Computed values

compound, case, functional, remark, result
N on O's site in amorphous In-Zn oxide (In:Zn = 1:2), "at an O site originally bonded to Zn at 2.02 Å, Zn at 2.04 Å, In at 2.09 Å, In at 2.16 Å, Fermi level at the conduction band minimum, against ½N2 and ½O2", r²SCAN, "a learned potential made the glass; not checked against measurements, and a related check on crystals missed; a single hole may be bound too weakly; one site in one model", formation energy (charge 0) 4.83 eV
CH₃CC(O)CCHCHC(ads) on Ir(111), -, r2SCAN+rVV10//rev-vdW-DF2, the same calculation in rev-vdW-DF2 missed its lab check, "formation energy (against CH4(g), H2O(g) and H2(g)) 7.75 eV"
interstitial F in amorphous InGaZnO4 of low density (5.53 g/cm³), "at a site where it rests at charge -1 as a fluoride ion, with F bonded to Zn at 2.02 Å, In at 2.31 Å, Fermi level at the conduction band minimum, against ½F2", HISS, a learned potential made the glass; not checked against measurements; one site in one model, formation energy (charge -1) -4.70 eV
N-for-O substitution in amorphous In-Ga oxide with 1 In to every 1 Ga, "mean over sites, Fermi level at the conduction band minimum, against ½N2 and ½O2", r²SCAN, "a learned potential made the glass; not checked against measurements, and a related check on crystals missed; a single hole may be bound too weakly", formation energy (charge 0) 4.63 eV